First-principles data

Mo$_{2}$S$_{2}$SeTe (Cm, no. 8), (100) plane strained biaxially by +2%, remaining dimensions unchanged by HSE06+D3(BJ) (remark: without LO-TO splitting) → highest zone-center phonon 450 cm-1
CdHgZn$_{5}$S$_{7}$ (R3m, no. 160) by DFT-PBEsol (remark: without LO-TO splitting) → highest zone-center phonon 342 cm-1